1. In solute at the (10-13)[1-210] symmetrical tilt grain boundary in hcp Ru, substituting for Ru 2.3 Å from the boundary plane, one solute atom per 0.67 nm²: DFT-r2SCAN (remark: this method missed its lab check) solute segregation energy, referenced to a substitutional site in bulk Ru (negative values favour segregation) -0.40 eV